First-principles data

When a neutral Sc monovacancy (site 3 of 3) in Y2Sc3InN6 (space group Pm) (36-atom simulation cell) is calculated with GGA-PBE, the avg. 1NN radial relaxation around the defect (+ outward, − inward) is 0.274 Å and the maximum host-atom displacement Δr_max is 0.395 Å.

When Pb2O3(010) (space group Cmcm) (22.2 Å slab) is calculated with GGA-PBEsol, the average nearest-neighbour interatomic distance is 2.229 Å, the separation of the film's two opposite outermost atomic planes is 21.31 Å and the separation of the closest pair of atoms is 2.172 Å.